Relaxed structures from a DFT study of interstitial Mo in Ge4SeS3 (P-1)

They can include metastable forms and reference structures, such as a clean host or a free molecule. Learned potentials proposed many of the starting structures, and made any amorphous part.

A periodic cell (Ge32MoS24Se8, charge +4, atomic moments summing to 1.7 μB), relaxed in r2SCAN+rVV10 with forces of up to 0.13 eV/Å left:
65
Lattice="2.3529 -11.3034 -0.0003 -11.5463 -0.0593 -0.0006 -3.515 2.8268 -10.6645" pbc="T T T"
Ge -4.951 -4.804 -10.356
Ge -13.666 -1.36 -10.32
Ge -6.804 -7.584 -9.372
Ge -1.027 -7.439 -9.334
S -6.922 -5.149 -9.254
Ge -10.232 -4.664 -9.344
Mo -2.877 -3.602 -9.26
Ge -8.112 -1.72 -9.326
Ge -11.329 0.993 -9.302
Ge -5.755 1.132 -9.272
S -4.804 -2.075 -9.159
S -13.749 0.646 -9.212
S -9.161 -7.929 -9.061
S -3.432 -7.756 -9.088
S -10.441 -2.245 -9.083
S -8.131 0.695 -8.977
S -12.548 -5.13 -8.878
S -3.939 -4.777 -7.222
Se -1.901 -2.188 -7.176
S -9.598 -5.095 -7.008
S -5.178 0.746 -6.979
Se -6.293 -7.761 -6.878
Se -0.491 -7.827 -6.85
Se -7.618 -2.154 -6.898
S -10.964 0.561 -6.94
Ge -3.771 -7.208 -6.768
Ge -7.216 -4.669 -6.772
Ge -9.513 -7.488 -6.703
Ge -10.922 -1.884 -6.742
Ge -5.132 -1.648 -6.744
Ge -2.766 0.912 -6.728
Ge -8.575 0.984 -6.595
Ge -2.047 -4.298 -5.839
Ge -9.802 -9.658 -4.108
Ge -7.588 -6.87 -4.094
Ge -4.154 -9.484 -3.981
Ge -5.459 -3.837 -3.966
Ge -3.153 -1.029 -3.955
Ge -8.905 -1.114 -3.943
Ge -1.827 -6.778 -3.847
Ge -11.088 -3.946 -3.791
S -7.47 -9.248 -3.681
Se -5.135 -6.34 -3.689
S -3.097 -3.418 -3.668
Se -12.147 -0.869 -3.7
Se -6.377 -0.713 -3.75
S -1.727 -9.153 -3.58
S -8.734 -3.571 -3.561
Se -10.895 -6.449 -3.429
S -4.608 -9.197 -1.614
S 1.252 -9.247 -1.583
S -7.994 -6.435 -1.57
S -9.231 -0.718 -1.579
S -5.897 -3.488 -1.521
S -3.543 -0.607 -1.498
Ge -1.083 -9.602 -1.386
S -2.389 -6.338 -1.421
Ge -8.14 -4.07 -1.36
S -0.035 -3.44 -1.387
Ge -6.966 -9.614 -1.279
Ge -4.815 -6.816 -1.167
Ge -11.611 -0.999 -1.177
Ge -6.012 -0.996 -1.233
Ge -10.202 -7.017 -1.11
Ge -2.328 -3.993 -0.467

A periodic cell (Ge32MoS24Se8, charge +2), relaxed in r2SCAN+rVV10 with forces of up to 0.13 eV/Å left:
65
Lattice="2.3529 -11.3034 -0.0003 -11.5463 -0.0593 -0.0006 -3.515 2.8268 -10.6645" pbc="T T T"
Mo -9.216 -3.129 -10.538
Ge -7.128 -7.222 -9.718
Ge -5 -4.343 -9.604
Ge -1.047 -7.455 -9.441
S -7.543 -4.674 -9.335
Ge -13.44 -1.872 -9.341
Ge -11.404 1.055 -9.33
Ge -5.519 1.078 -9.348
S -3.403 -7.825 -9.171
Ge -7.677 -1.71 -9.178
S -9.359 -7.787 -9.133
S -5.239 -2.02 -9.127
S -13.721 0.526 -9.072
S -7.907 0.605 -9.113
S -12.806 -5.094 -9.04
Ge -10.625 -4.451 -9.006
S -10.956 -2.014 -8.949
Se -6.4 -7.72 -7.181
S -4.257 -4.922 -7.192
S -5.094 0.645 -6.951
Se -0.567 -7.844 -6.931
Ge -3.938 -7.294 -6.872
S -9.986 -4.976 -6.866
S -10.928 0.756 -6.938
Ge -7.588 -4.6 -6.83
Se -1.996 -2.093 -6.803
Ge -9.645 -7.44 -6.728
Se -7.77 -2.066 -6.747
Ge -5.138 -1.755 -6.668
Ge -2.691 0.94 -6.68
Ge -8.553 1.128 -6.71
Ge -1.964 -4.618 -6.618
Ge -10.953 -1.644 -6.474
Ge -3.89 -9.768 -4.069
Ge -1.619 -6.92 -4.082
Ge -9.827 -9.556 -3.97
Ge -7.522 -6.818 -3.956
Se -4.983 -6.512 -3.966
Ge -5.264 -3.972 -3.902
Ge -11.051 -3.945 -3.88
Ge -3.05 -1.119 -3.904
Ge -8.759 -1.12 -3.822
S -1.545 -9.317 -3.678
S -7.433 -9.196 -3.69
Se -10.702 -6.468 -3.653
S -2.907 -3.559 -3.685
Se -12.066 -0.786 -3.723
S -8.675 -3.54 -3.607
Se -6.221 -0.936 -3.539
S -4.462 -9.307 -1.7
Ge -4.407 -6.97 -1.651
S -2.128 -6.425 -1.694
S 1.312 -9.224 -1.573
S -7.754 -6.353 -1.476
S 0.016 -3.551 -1.538
S -3.317 -0.762 -1.505
S -9.2 -0.701 -1.497
Ge -2.369 -3.966 -1.363
S -5.695 -3.834 -1.4
Ge -6.923 -9.568 -1.324
Ge -1.093 -9.63 -1.281
Ge -8.152 -3.948 -1.298
Ge -11.572 -1.182 -1.208
Ge -10.268 -6.903 -1.118
Ge -5.619 -1.278 -0.96

A periodic cell (Ge32MoS24Se8), relaxed in r2SCAN+rVV10 with forces of up to 0.17 eV/Å left:
65
Lattice="2.3529 -11.3034 -0.0003 -11.5463 -0.0593 -0.0006 -3.515 2.8268 -10.6645" pbc="T T T"
Mo -12.398 -2.903 -10.641
Ge -1.126 -7.31 -9.563
Ge -8.099 -1.782 -9.502
Ge -6.835 -7.441 -9.435
Ge -5.74 1.072 -9.373
Ge -10.193 -4.741 -9.258
Ge -4.478 -4.559 -9.316
Ge -11.504 0.946 -9.318
Ge -2.381 -1.614 -9.22
S -9.211 -7.934 -9.109
S -3.492 -7.794 -9.126
S -6.862 -5.004 -9.066
S -12.588 -4.88 -9.078
S -10.516 -2.368 -9.075
S -8.141 0.644 -9.093
S -4.69 -2.108 -8.99
S -13.951 0.671 -8.974
Se -0.597 -7.67 -7.01
S -3.979 -4.975 -6.984
S -10.957 0.56 -6.973
S -5.288 0.733 -6.981
Se -6.339 -7.829 -6.926
S -9.645 -5.14 -6.937
Se -7.623 -2.176 -6.947
Se -1.842 -2.059 -6.762
Ge -9.59 -7.548 -6.746
Ge -3.813 -7.407 -6.745
Ge -7.283 -4.705 -6.691
Ge -1.633 -4.566 -6.653
Ge -10.877 -1.823 -6.661
Ge -8.563 0.929 -6.71
Ge -5.149 -1.675 -6.625
Ge -2.928 1.138 -6.61
Ge -11.079 -3.917 -4.086
Ge -9.961 -9.527 -3.956
Ge -7.534 -6.851 -4.02
Ge -4.217 -9.465 -3.933
Ge -1.801 -6.742 -3.918
Se -10.793 -6.438 -3.883
Ge -5.32 -3.816 -3.934
Ge -8.808 -1.226 -3.909
S -7.548 -9.273 -3.777
Se -5.009 -6.359 -3.839
S -8.678 -3.649 -3.783
Ge -3.038 -1.117 -3.843
S -1.818 -9.153 -3.668
Se -6.324 -0.691 -3.728
S -2.958 -3.529 -3.563
Se -12.062 -0.705 -3.637
S -0.084 -3.434 -1.697
S -4.725 -9.119 -1.57
S 1.023 -8.996 -1.574
S -5.959 -3.467 -1.584
S -7.4 -6.908 -1.518
S -1.681 -6.377 -1.509
S -9.039 -1.348 -1.464
S -3.463 -0.676 -1.512
Ge -7.144 -9.34 -1.382
Ge 0.855 -6.533 -1.395
Ge -8.46 -3.783 -1.42
Ge -1.308 -9.55 -1.295
Ge -4.949 -6.709 -1.317
Ge -2.322 -4.015 -1.245
Ge -11.463 -1.19 -1.184
Ge -5.855 -1.084 -1.233

A periodic cell (Ge32MoS24Se8, charge -2), relaxed in r2SCAN+rVV10 with forces of up to 0.18 eV/Å left:
65
Lattice="2.3529 -11.3034 -0.0003 -11.5463 -0.0593 -0.0006 -3.515 2.8268 -10.6645" pbc="T T T"
Mo -12.262 -3.205 -10.54
Ge -10.327 -4.831 -9.882
Ge -1.261 -7.142 -9.545
Ge -6.869 -7.437 -9.434
Ge -8.232 -1.805 -9.445
Ge -11.383 0.849 -9.355
Ge -5.776 1.041 -9.389
Ge -4.39 -4.745 -9.273
S -9.227 -7.906 -9.192
Ge -2.299 -1.756 -9.18
S -3.555 -7.867 -9.088
S -10.633 -1.965 -9.077
S -13.827 0.541 -9.079
S -6.897 -5.057 -9.027
S -1.696 -4.806 -9.025
S -4.599 -2.264 -9.018
S -8.135 0.619 -9.04
S -9.966 -5.004 -7.399
Se -0.639 -7.757 -7.072
S -5.197 0.616 -7.031
Se -6.421 -7.848 -6.914
Ge -9.688 -7.361 -6.917
S -4.156 -5.024 -6.88
Se -7.613 -2.184 -6.937
S -10.958 0.583 -6.889
Ge -7.624 -4.72 -6.774
Se -1.844 -2.12 -6.734
Ge -10.85 -1.841 -6.657
Ge -5.101 -1.792 -6.657
Ge -2.842 1.041 -6.719
Ge -3.943 -7.426 -6.628
Ge -1.736 -4.665 -6.625
Ge -8.595 0.94 -6.631
Ge -7.357 -6.771 -4.065
Ge -9.915 -9.493 -4.035
Ge -4.135 -9.48 -3.955
Ge -1.649 -6.735 -3.948
Se -10.573 -6.387 -3.909
Ge -5.206 -3.972 -3.892
Ge -11.021 -3.833 -3.902
Ge -8.905 -1.062 -3.875
S -7.514 -9.199 -3.767
Se -4.798 -6.456 -3.821
Ge -3.114 -1.156 -3.843
S -1.736 -9.164 -3.726
Se -12.153 -0.708 -3.696
Se -6.385 -0.723 -3.731
S -2.868 -3.537 -3.51
S -8.72 -3.444 -3.515
S -4.588 -9.223 -1.594
S 1.059 -9.098 -1.641
S -7.21 -6.536 -1.646
S -1.441 -6.419 -1.522
S -5.843 -3.539 -1.528
S 0.027 -3.339 -1.5
S -3.527 -0.699 -1.52
S -9.321 -0.594 -1.506
Ge -6.974 -9.433 -1.386
Ge -10.54 -6.712 -1.442
Ge -1.309 -9.553 -1.333
Ge -2.216 -4.095 -1.153
Ge -5.916 -1.175 -1.239
Ge -11.669 -0.986 -1.196
Ge -8.302 -3.658 -1.083
Ge -4.875 -6.83 -0.942

A periodic cell (Ge32MoS24Se8, charge +6), relaxed in r2SCAN+rVV10 with forces of up to 0.14 eV/Å left:
65
Lattice="2.3529 -11.3034 -0.0003 -11.5463 -0.0593 -0.0006 -3.515 2.8268 -10.6645" pbc="T T T"
Ge -1.424 -7.634 -10.337
Ge -10.134 -4.114 -10.325
Ge -6.839 -7.379 -9.404
Ge -7.837 -1.759 -9.351
Ge -11.451 0.922 -9.376
Ge -4.566 -4.571 -9.273
Ge -2.319 -1.713 -9.349
Ge -5.566 0.885 -9.272
S -3.383 -7.981 -9.201
Mo -10.864 -6.404 -9.202
S -12.847 -5.028 -9.157
S -10.267 -2.121 -9.23
S -6.943 -5.008 -9.061
S -13.82 0.631 -9.088
S -4.665 -2.162 -9.003
S -7.944 0.608 -9.038
S -9.189 -7.954 -8.915
S -9.931 -5.189 -7.261
Se -0.554 -7.62 -7.152
S -10.844 0.517 -7.059
Se -6.251 -7.856 -6.986
S -4.054 -5.011 -6.964
Se -7.526 -2.219 -6.856
Se -1.745 -2.049 -6.928
S -5.07 0.667 -6.911
Ge -3.715 -7.4 -6.757
Ge -10.749 -1.907 -6.775
Ge -7.535 -4.768 -6.737
Ge -1.702 -4.562 -6.709
Ge -8.488 0.928 -6.715
Ge -2.69 1.107 -6.725
Ge -4.979 -1.764 -6.606
Ge -10.043 -7.131 -5.861
Ge -4.029 -9.605 -4.053
Ge -8.703 -1.225 -4.133
Ge -5.331 -3.83 -3.996
Ge -3.109 -1.052 -3.993
Ge -1.978 -6.748 -3.895
Ge -11.09 -3.827 -3.914
Ge -9.83 -9.508 -3.774
Ge -7.684 -6.813 -3.758
Se -5.198 -6.424 -3.704
S -2.949 -3.465 -3.696
Se -6.254 -0.794 -3.683
Se -12.095 -0.697 -3.709
S -8.687 -3.609 -3.619
S -1.712 -9.125 -3.524
Se -11.028 -6.339 -3.538
S -7.499 -9.173 -3.281
S -4.531 -9.238 -1.55
S -5.734 -3.577 -1.6
S -9.15 -0.748 -1.578
S -3.415 -0.717 -1.597
S -2.424 -6.27 -1.505
S -0.059 -3.403 -1.503
S 1.059 -9.172 -1.405
Ge -4.648 -6.877 -1.37
S -8.095 -6.279 -1.375
Ge -11.456 -1.158 -1.382
Ge -8.131 -3.763 -1.256
Ge -2.571 -3.757 -1.31
Ge -1.349 -9.682 -1.173
Ge -5.751 -1.187 -1.171
Ge -6.753 -9.769 -1.127
Ge 1.179 -6.775 -0.534

A periodic cell (Ge32MoS24Se8, charge -1, atomic moments summing to 0.8 μB), relaxed in r2SCAN+rVV10 with forces of up to 0.17 eV/Å left:
65
Lattice="2.3529 -11.3034 -0.0003 -11.5463 -0.0593 -0.0006 -3.515 2.8268 -10.6645" pbc="T T T"
Ge -12.649 -7.391 -9.604
Ge -6.851 -7.446 -9.454
Ge -10.243 -4.624 -9.351
Ge -4.533 -4.51 -9.386
Ge -8.003 -1.763 -9.444
Ge -2.287 -1.642 -9.406
Ge -11.544 1.012 -9.297
Ge -5.73 1.098 -9.328
S -3.49 -7.752 -9.211
S -9.219 -7.851 -9.066
S -12.664 -4.991 -9.122
S -6.909 -5.009 -9.08
S -10.364 -2.215 -9.094
S -4.642 -2.105 -9.052
S -8.122 0.636 -9.11
S -13.945 0.662 -8.944
Se -6.315 -7.8 -6.952
Se -0.519 -7.662 -7.023
S -9.702 -5.016 -6.98
S -3.99 -4.942 -7.034
S -10.898 0.637 -6.976
Ge -3.874 -7.281 -6.898
Se -7.512 -2.14 -6.938
Se -1.741 -2.116 -6.945
S -5.538 0.866 -6.914
Ge -9.555 -7.425 -6.669
Ge -7.337 -4.65 -6.699
Ge -1.571 -4.62 -6.746
Ge -10.778 -1.742 -6.703
Ge -5.051 -1.54 -6.625
Ge -8.396 0.976 -6.639
Ge -2.601 1.249 -6.44
Mo -2.415 -8.604 -5.426
Ge -4.403 -9.466 -4.124
Ge -5.114 -3.943 -4.059
Ge -10.051 -9.566 -3.993
Ge -11.057 -3.86 -3.976
Ge -8.829 -1.133 -3.966
Ge -7.812 -6.83 -3.936
Ge -2.092 -6.634 -3.868
Ge -3.243 -0.916 -3.88
S -2.674 -4.223 -3.826
Se -12.199 -0.761 -3.783
S -1.215 -9.868 -3.717
S -7.581 -9.194 -3.656
Se -11.096 -6.376 -3.726
Se -5.331 -6.429 -3.727
S -8.671 -3.545 -3.678
Se -6.361 -0.7 -3.734
S -4.627 -9.209 -1.726
S -5.678 -3.578 -1.689
S 1.203 -9.127 -1.551
S -8.141 -6.355 -1.582
S 0.016 -3.5 -1.6
S -9.261 -0.706 -1.598
S -2.327 -6.54 -1.527
S -3.425 -0.836 -1.455
Ge -7.04 -9.583 -1.36
Ge -2.366 -4.063 -1.384
Ge -1.205 -9.671 -1.322
Ge -8.108 -3.929 -1.344
Ge -11.643 -1.125 -1.312
Ge -4.746 -6.857 -1.248
Ge 1.039 -6.715 -1.221
Ge -5.816 -1.193 -1.244

A periodic cell (Ge32MoS24Se8, charge +1, atomic moments summing to 0.9 μB), relaxed in r2SCAN+rVV10 with forces of up to 0.15 eV/Å left:
65
Lattice="2.3529 -11.3034 -0.0003 -11.5463 -0.0593 -0.0006 -3.515 2.8268 -10.6645" pbc="T T T"
Mo -12.438 -2.872 -10.658
Ge -1.15 -7.307 -9.577
Ge -8.117 -1.752 -9.526
Ge -6.841 -7.438 -9.419
Ge -5.745 1.081 -9.371
Ge -4.482 -4.56 -9.304
Ge -11.512 0.955 -9.305
Ge -10.163 -4.756 -9.238
S -9.223 -7.924 -9.115
S -3.511 -7.789 -9.127
S -6.873 -4.998 -9.07
S -12.624 -4.861 -9.124
S -10.555 -2.336 -9.113
Ge -2.39 -1.622 -9.12
S -8.149 0.658 -9.096
S -4.691 -2.11 -8.979
S -13.953 0.663 -8.952
Se -0.613 -7.652 -7.023
S -3.97 -4.986 -6.981
Se -7.637 -2.156 -6.97
S -10.964 0.56 -6.966
S -5.302 0.74 -6.978
Se -6.35 -7.812 -6.905
S -9.667 -5.126 -6.939
Ge -9.608 -7.552 -6.759
Ge -3.814 -7.416 -6.744
Ge -7.29 -4.673 -6.709
Ge -1.626 -4.569 -6.676
Se -1.851 -2.044 -6.718
Ge -10.877 -1.814 -6.654
Ge -8.565 0.942 -6.71
Ge -5.167 -1.663 -6.608
Ge -2.951 1.159 -6.59
Ge -7.514 -6.879 -4.07
Ge -11.069 -3.932 -4.076
Ge -9.943 -9.561 -3.966
Ge -1.805 -6.75 -3.958
Ge -4.226 -9.469 -3.937
Se -10.776 -6.459 -3.884
Ge -5.29 -3.824 -3.947
Ge -8.798 -1.226 -3.942
S -7.535 -9.29 -3.764
Se -5.002 -6.366 -3.846
S -8.657 -3.663 -3.785
Ge -3.041 -1.115 -3.826
S -1.825 -9.154 -3.676
Se -6.319 -0.698 -3.734
Se -12.061 -0.736 -3.607
S -2.939 -3.526 -3.54
S 0.005 -3.51 -1.664
S -4.726 -9.102 -1.567
S 1.019 -9.018 -1.567
S -5.935 -3.456 -1.57
S -7.424 -6.89 -1.527
S -1.697 -6.406 -1.532
S -9.009 -1.327 -1.478
S -3.469 -0.671 -1.501
Ge -7.139 -9.332 -1.373
Ge 0.791 -6.636 -1.425
Ge -8.341 -3.702 -1.446
Ge -1.334 -9.553 -1.295
Ge -4.937 -6.693 -1.332
Ge -2.279 -4.041 -1.226
Ge -11.426 -1.24 -1.157
Ge -5.862 -1.05 -1.23

A periodic cell (Ge32MoS24Se8, charge +3, atomic moments summing to 0.8 μB), relaxed in r2SCAN+rVV10 with forces of up to 0.20 eV/Å left:
65
Lattice="2.3529 -11.3034 -0.0003 -11.5463 -0.0593 -0.0006 -3.515 2.8268 -10.6645" pbc="T T T"
Ge -4.908 -4.737 -10.305
Ge -13.713 -1.419 -10.271
Ge -6.791 -7.567 -9.386
Ge -10.243 -4.675 -9.352
Ge -1.018 -7.432 -9.347
S -6.907 -5.128 -9.252
Mo -2.865 -3.61 -9.285
Ge -8.127 -1.723 -9.325
Ge -11.342 0.98 -9.319
Ge -5.754 1.146 -9.271
S -4.861 -2.025 -9.163
S -13.766 0.626 -9.211
S -9.15 -7.935 -9.069
S -3.425 -7.739 -9.095
S -10.459 -2.257 -9.083
S -8.14 0.704 -8.981
S -12.555 -5.129 -8.932
S -3.94 -4.776 -7.243
Se -1.905 -2.19 -7.184
S -9.602 -5.101 -7.011
S -10.97 0.56 -6.956
S -5.196 0.764 -6.975
Se -0.485 -7.825 -6.86
Se -6.291 -7.749 -6.888
Se -7.639 -2.142 -6.891
Ge -3.763 -7.194 -6.778
Ge -7.225 -4.66 -6.779
Ge -5.139 -1.645 -6.786
Ge -9.509 -7.494 -6.708
Ge -10.933 -1.89 -6.746
Ge -2.775 0.914 -6.733
Ge -8.582 0.99 -6.606
Ge -2.045 -4.308 -5.863
Ge -9.817 -9.662 -4.083
Ge -7.584 -6.861 -4.078
Ge -4.144 -9.48 -3.976
Ge -5.453 -3.839 -3.977
Ge -3.147 -1.034 -3.963
Ge -8.908 -1.121 -3.932
Ge -1.809 -6.781 -3.824
Ge -11.08 -3.972 -3.761
S -7.475 -9.245 -3.681
Se -5.124 -6.343 -3.692
S -3.092 -3.422 -3.705
Se -12.141 -0.88 -3.699
Se -6.379 -0.712 -3.748
S -1.722 -9.156 -3.576
S -8.73 -3.57 -3.563
Se -10.878 -6.472 -3.408
S 1.261 -9.263 -1.595
S -4.609 -9.189 -1.609
S -7.967 -6.442 -1.583
S -9.237 -0.718 -1.57
S -5.882 -3.494 -1.54
S -3.538 -0.626 -1.514
Ge -1.095 -9.6 -1.352
S -2.375 -6.326 -1.407
S -0.039 -3.45 -1.367
Ge -6.966 -9.611 -1.279
Ge -8.148 -4.066 -1.334
Ge -4.801 -6.805 -1.154
Ge -11.618 -1.009 -1.159
Ge -5.989 -1.015 -1.238
Ge -10.172 -7.033 -1.063
Ge -2.345 -3.974 -0.448

A periodic cell (Ge32MoS24Se8, charge +3, atomic moments summing to 2.5 μB), relaxed in r2SCAN+rVV10 with forces of up to 0.17 eV/Å left:
65
Lattice="2.3529 -11.3034 -0.0003 -11.5463 -0.0593 -0.0006 -3.515 2.8268 -10.6645" pbc="T T T"
Ge -4.958 -4.836 -10.314
Ge -13.67 -1.373 -10.201
Ge -6.82 -7.587 -9.381
Ge -1.028 -7.458 -9.359
Ge -10.249 -4.65 -9.378
S -6.962 -5.159 -9.257
Ge -8.107 -1.727 -9.345
Ge -11.365 0.999 -9.297
Ge -5.746 1.127 -9.27
S -9.172 -7.923 -9.058
S -3.434 -7.759 -9.086
Mo -2.925 -3.674 -9.089
S -10.452 -2.234 -9.093
S -4.789 -2.062 -9.137
S -13.783 0.696 -9.146
S -8.127 0.689 -8.992
S -12.542 -5.164 -8.896
S -3.937 -4.798 -7.096
Se -1.878 -2.199 -7.092
S -9.621 -5.083 -7.035
S -5.194 0.76 -6.964
Se -6.295 -7.768 -6.89
Se -0.498 -7.821 -6.86
Se -7.629 -2.154 -6.902
S -10.961 0.563 -6.941
Ge -3.773 -7.243 -6.75
Ge -7.25 -4.674 -6.775
Ge -9.522 -7.473 -6.699
Ge -10.899 -1.885 -6.738
Ge -5.147 -1.633 -6.739
Ge -2.77 0.936 -6.699
Ge -8.577 0.983 -6.608
Ge -2.011 -4.311 -5.75
Ge -9.836 -9.644 -4.071
Ge -4.161 -9.484 -3.987
Ge -7.606 -6.831 -4.041
Ge -5.427 -3.831 -3.974
Ge -8.902 -1.124 -3.957
Ge -3.136 -1.042 -3.957
Ge -1.82 -6.783 -3.905
Ge -11.068 -3.959 -3.843
Se -6.377 -0.708 -3.754
S -7.495 -9.223 -3.672
Se -5.127 -6.341 -3.713
Se -12.138 -0.861 -3.713
S -1.736 -9.16 -3.605
Se -10.894 -6.454 -3.615
S -8.719 -3.566 -3.605
S -3.065 -3.431 -3.63
S -4.612 -9.189 -1.621
S 1.228 -9.23 -1.601
S -8.004 -6.4 -1.584
S -5.836 -3.484 -1.558
S -9.24 -0.713 -1.59
S -3.529 -0.62 -1.511
Ge -1.099 -9.605 -1.397
S -2.328 -6.359 -1.429
S 0.023 -3.483 -1.396
Ge -6.978 -9.602 -1.288
Ge -8.133 -4.009 -1.35
Ge -10.283 -6.934 -1.188
Ge -4.784 -6.799 -1.199
Ge -11.61 -1.035 -1.192
Ge -5.976 -1.029 -1.242
Ge -2.264 -4.006 -0.509

A periodic cell (Ge32MoS24Se8, charge +5, atomic moments summing to 0.9 μB), relaxed in r2SCAN+rVV10 with forces of up to 0.12 eV/Å left:
65
Lattice="2.3529 -11.3034 -0.0003 -11.5463 -0.0593 -0.0006 -3.515 2.8268 -10.6645" pbc="T T T"
Ge -4.944 -4.812 -10.344
Ge -13.658 -1.364 -10.304
Ge -6.788 -7.589 -9.372
Ge -1.046 -7.446 -9.375
Ge -10.233 -4.633 -9.346
Ge -8.106 -1.709 -9.334
Ge -11.316 0.983 -9.301
Ge -5.761 1.128 -9.288
S -6.913 -5.151 -9.236
Mo -2.848 -3.633 -9.212
S -4.784 -2.085 -9.165
S -13.745 0.645 -9.204
S -9.145 -7.935 -9.057
S -3.433 -7.757 -9.088
S -10.44 -2.245 -9.071
S -8.134 0.7 -8.984
S -12.556 -5.13 -8.879
S -3.935 -4.781 -7.211
Se -1.885 -2.2 -7.163
S -9.596 -5.106 -7.041
S -5.185 0.748 -6.992
Se -6.287 -7.759 -6.873
Se -0.475 -7.82 -6.905
Se -7.613 -2.151 -6.908
S -10.963 0.561 -6.935
Ge -3.77 -7.234 -6.756
Ge -7.219 -4.665 -6.77
Ge -9.512 -7.494 -6.722
Ge -10.903 -1.877 -6.722
Ge -5.128 -1.641 -6.74
Ge -2.78 0.919 -6.74
Ge -8.569 0.982 -6.596
Ge -2.098 -4.264 -5.778
Ge -9.791 -9.663 -4.115
Ge -7.597 -6.881 -4.087
Ge -4.164 -9.477 -3.999
Ge -5.485 -3.837 -3.951
Ge -8.899 -1.109 -3.954
Ge -3.147 -1.013 -3.958
Ge -1.831 -6.748 -3.824
Ge -11.087 -3.941 -3.774
Se -6.373 -0.707 -3.763
S -7.464 -9.257 -3.674
Se -5.15 -6.338 -3.66
S -3.108 -3.413 -3.653
Se -12.142 -0.876 -3.703
S -1.738 -9.124 -3.603
S -8.733 -3.572 -3.575
Se -10.906 -6.444 -3.424
S -4.599 -9.202 -1.62
S 1.251 -9.238 -1.587
S -8.002 -6.434 -1.563
S -9.22 -0.732 -1.583
S -5.916 -3.488 -1.517
S -3.542 -0.593 -1.516
Ge -1.084 -9.589 -1.405
S -2.408 -6.347 -1.414
Ge -8.158 -4.069 -1.367
S -0.035 -3.451 -1.378
Ge -6.954 -9.634 -1.282
Ge -4.826 -6.838 -1.158
Ge -11.601 -1.005 -1.187
Ge -6.017 -0.992 -1.245
Ge -10.207 -7.013 -1.109
Ge -2.322 -3.994 -0.473

A periodic cell (Ge32MoS24Se8, charge -4), relaxed in r2SCAN+rVV10 with forces of up to 0.12 eV/Å left:
65
Lattice="2.3529 -11.3034 -0.0003 -11.5463 -0.0593 -0.0006 -3.515 2.8268 -10.6645" pbc="T T T"
Ge -10.322 -4.146 -10.429
Ge -1.344 -7.463 -10.305
Ge -6.987 -7.266 -9.668
Ge -11.63 1.161 -9.655
Ge -8.078 -1.635 -9.358
Ge -13.517 -2.325 -9.318
Ge -5.788 1.066 -9.335
Mo -11.152 -6.185 -9.217
Ge -4.41 -4.807 -9.184
S -13.904 0.645 -9.204
S -6.962 -4.925 -9.083
S -4.459 -2.391 -9.066
S -10.442 -2.054 -9.115
S -3.492 -7.871 -9.048
S -9.276 -7.76 -8.993
S -8.114 0.708 -8.97
S -1.562 -4.644 -8.797
Se -0.548 -7.59 -7.083
S -9.854 -5.088 -7.109
S -11.036 0.66 -7.082
Se -6.377 -7.714 -6.953
S -5.109 0.613 -7.031
Se -7.522 -2.106 -6.898
Ge -2.732 1.154 -6.88
S -4.156 -5.045 -6.77
Ge -7.524 -4.67 -6.753
Se -1.822 -1.953 -6.762
Ge -3.873 -7.459 -6.655
Ge -4.967 -1.785 -6.747
Ge -10.844 -1.68 -6.666
Ge -9.645 -7.385 -6.524
Ge -1.744 -4.562 -6.47
Ge -8.81 1.142 -6.407
Ge -7.611 -6.896 -4.219
Ge -9.92 -9.692 -4.052
S -7.591 -9.239 -3.982
Ge -11.006 -4.025 -4.004
Ge -1.767 -6.866 -3.941
Ge -5.217 -3.948 -3.891
Se -10.753 -6.593 -3.844
Ge -2.969 -1.256 -3.835
Ge -4.176 -9.466 -3.698
S -1.756 -9.292 -3.698
S -8.642 -3.478 -3.682
Ge -8.936 -1.069 -3.715
Se -12.047 -0.87 -3.568
Se -6.407 -0.69 -3.63
Se -5.133 -6.44 -3.549
S -2.85 -3.648 -3.505
S -8.111 -6.249 -1.707
S 1.141 -9.182 -1.639
S -1.728 -6.641 -1.57
S 0.263 -3.991 -1.635
S -5.759 -3.528 -1.549
S -3.461 -0.753 -1.519
Ge -1.23 -9.599 -1.331
S -4.498 -9.094 -1.329
Ge 0.842 -6.495 -1.276
Ge -8.193 -3.863 -1.33
S -9.246 -0.685 -1.347
Ge -2.092 -4.307 -1.173
Ge -5.818 -1.14 -1.167
Ge -7.132 -9.359 -0.965
Ge -4.573 -6.601 -0.997
Ge -0.014 -1.27 -0.807
